{"compound": "interstitial Y in a-SiCN:H with 39 at.% H", "system": "for q = 0, averaged over cells with only the lowest-energy site of each counted", "method": "r2SCAN", "remark": "this method missed its lab check; the glass is a bond-switching model", "distance from Y to its nearest atom [Å]": 2.14}
{"compound": "hydroxylated m-HfO₂(-111) with terminal and bridging OH coverages of 2.3 and 2.3 nm⁻²", "system": "N atom (bonded to H, C and Si, and to Hf of the surface; one of 2 alike) of intact adsorbed SiH2(NHtBu)2, θ = 0.76 nm⁻²", "method": "PBEsol ΔSCF on r2SCAN+rVV10 geometries", "remark": "not checked against measurements", "core-level N 1s binding-energy shift (relative to N bonded to H, C and Si in gaseous SiH2(NHtBu)2) [eV]": -0.86}
{"compound": "2H-molybdenum(IV) telluride", "space_group": "P6₃/mmc, no. 194", "system": "C interstitial (Cᵢ)", "method": "HSE06", "remark": "a lower state may be missing; a charge may not be stable; this method missed its lab check on levels", "zero phonon line (electron capture at charge +1) [eV]": 0.99, "relaxation energy (electron capture at charge +1) [eV]": 0.33, "mean phonon energy (electron capture at charge +1) [meV]": 35, "lower bound on the Huang Rhys factor (electron capture at charge +1)": 9.3, "classical barrier to nonradiative capture (electron capture at charge +1) [eV]": 0.33, "emission peak if radiative (electron capture at charge +1) [eV]": 0.66}
{"compound": "BBB adsorbed on Rh(211)", "method": "RPBE//rev-vdW-DF2", "remark": "the same calculation in rev-vdW-DF2 missed its lab check; the surface itself rearranges; some starts fell apart, so it may be short-lived", "formation energy (against BH3(g) and H2(g)) [eV]": -4.41}